Calculated properties

| compound | symmetry | theory | remark | result |
|---|---|---|---|---|
| GeSe2 | Ibam | PBE+D3(BJ) | doubtful | hole eff. mass (directional harmonic avg.) 0.460 m0 |
| Co₃NiSi₄ | R3 | DFT (PBEsol) | - | calculated density 6.775 g/cc; average distance from each atom to its closest neighbor 2.305 Å; a-axis lattice constant 6.214 Å; unit cell dimension c 7.648 Å; average Ni-site bond length (13 nearest neighbors) 2.519 Å |